First-principles data

## TaTe2 (Pa-3)
r2SCAN+D3(BJ) results
formation energy from the elements: 0.01 eV per atom

## In7PAs4Sb2 (R3m)
DFT-HSE06 results
formation energy from the elements: -0.29 eV per atom

## MnFe4Al3 (P4/mmm)
DFT (LDA) results
remark: doubtful
formation energy from the elements: -0.33 eV per atom

## Cu4MnNiGe2S8 (Amm2)
DFT-PBEsol results
formation energy from the elements: -0.39 eV per atom

## Sc3C2 (P-3m1)
DFT-PBEsol results
formation energy from the elements: -0.50 eV per atom

## RhNi4 (I4/mmm)
r2SCAN+rVV10 results
formation energy from the elements: 0.03 eV per atom

## SnSeTe (I2_12_12_1)
DFT-PBEsol results
remark: doubtful: it relaxed to a cell whose proportions differ from the given one's by over 8%
formation energy from the elements: -0.15 eV per atom

## ordered Cd0.4Mg0.6S0.6Se0.4 (Imm2)
PET-OMAD-S (machine-learned potential) results
formation energy from the elements: -1.04 eV per atom

## In4Ge3 (R-3m)
DFT-PBEsol results
formation energy from the elements: 0.12 eV per atom

## SrTa7O9 (P4/mmm)
DFT (LDA) results
remark: doubtful: it includes the strain energy of another functional's geometry
formation energy from the elements: -2.65 eV per atom

## MgPtGa (P63/mmc)
WC results
remark: doubtful: it includes the strain energy of another functional's geometry
formation energy from the elements: -0.71 eV per atom

## MoSbF6 (P3)
DFT-PBEsol results
remark: not the ground state
formation energy from the elements: -2.21 eV per atom